First-principles data

Task: estimate the WC result for tetragonal potassium aluminum germanide (KAlGe) (space group P4/nmm).
Answer: atomic volume 25.2 Å^3/atom